Calculated properties

## Ge2BiSb3Te8 (space group R3m), -1.5% biaxial strain in the (0001) plane
optB88-vdW results
energy relative to the unstrained structure: 3.150 meV atom⁻¹
average in-plane stress (σxx + σyy)/2 (tensile > 0): -1.016 GPa